DFT results

- Sc4In2O9 (space group P-3c1): Boltzmann equation in the hybrid HSE06 κC/(κP + κC) at 300 K (phonon BTE, HSE06) 6.38 %, κL,max/κL,min at 300 K (HSE06, BTE) 1.07, κL along the lowest-κ direction at 300 K (HSE06, BTE) 9.04 W/m·K, mode-averaged relative phonon linewidth ⟨Γ/ω⟩ (HSE06 + BTE, 300 K) 1.70 %, orientationally averaged κph at T = 300 K from the BTE with HSE06 force constants 9.26 W/m·K, HSE06 mean lattice thermal conductivity κ_lat at 300 K including boundary scattering in 20 nm grains 2.9 W/m·K
- RhSi2 (space group Fm-3m), spin-orbit: if heavy: DFT (r2SCAN) r2SCAN electron-phonon resistivity at 300 K in the lowest-resistivity direction, including any SOC correction 20.74 μΩ cm, maximum-to-minimum directional resistivity ratio from r2SCAN with any spin-orbit coupling correction 1.00, electrical resistivity due to phonon scattering at 77 K in the Ziman approximation, using r2SCAN with any correction for spin-orbit interaction 3.44 μΩ cm, r2SCAN phonon-limited temperature coefficient of resistivity α at 300 K with any correction for spin-orbit coupling 0.368 % per K, electron transport relaxation time τtr at 300 K (Drude model, r2SCAN, incl. any SOC correction) 5.1 fs, Drude plasma energy at the r2SCAN level, with any correction for the spin-orbit interaction 6.78 eV
- tolovkite (IrSbS) (space group P213): QSGW theoretical Eg 2.1 eV
- indium pyrosilicate (space group P41212): DFT (r2SCAN) energy relative to competing phases 53 meV/atom
- Ta2V3Al (space group P63/mmc): DFT (PBEsol) bulk modulus B 195 GPa
- Mg3Rh4Al (space group I41/amd): phonons alone in r2SCAN, at 300 K r2SCAN electron mean free path at 300 K, including any spin-orbit correction 19.8 nm, intrinsic (phonon-limited) resistivity ρ at 300 K 5.26 μΩ cm
- Zn3BeS4 (space group P-43m), temperature: 300, mass of: Be, mass: 65.4: Boltzmann equation in r2SCAN, with Be's mass set to 65.4 r2SCAN Boltzmann-transport lattice thermal conductivity κ_lat at 300 K, averaged over x, y and z, with the mass of one element artificially changed 25.07 W/m·K, largest principal value of the r2SCAN BTE lattice thermal conductivity tensor at 300 K with the mass of one element artificially altered 25.07 W/m·K, lattice thermal conductivity along the least conductive direction at 300 K (BTE, r2SCAN, one element's atomic mass modified) 25.07 W/m·K, r2SCAN-BTE phonon thermal conductivity anisotropy factor (highest/lowest direction) at 300 K after changing the atomic mass of one element 1.00, direction-averaged κL at 300 K without isotope scattering (r2SCAN phonon BTE, modified atomic mass for one element) 26.24 W/m·K, mean fractional linewidth ⟨Γ/ω⟩ at T = 300 K from the phonon BTE (r2SCAN, one element assigned a different mass) 1.48 %
- CoCr(BO3)2 (space group R-3), (2-1-16) surface: r2SCAN+U E_surf 1.4 J/m2
- GdFeNi4(100) surface (space group Cmmm): DFT (r2SCAN) electron work function 3.9 eV
- ZnBe3Se4 (space group I-42m): the Wannier-Mott model (on r2SCAN's masses and permittivity) (remark: by the Wannier-Mott model) theoretical excitonic binding energy entering the optical bandgap 0.08 eV
- rhombohedral dibismuth tritelluride: perturbation theory (r2SCAN) high-frequency dielectric constant used as input to AMSET 24.0
- TiTa3Te3I5 (space group R3m): r2SCAN+rVV10 formation energy per atom -0.6 eV/atom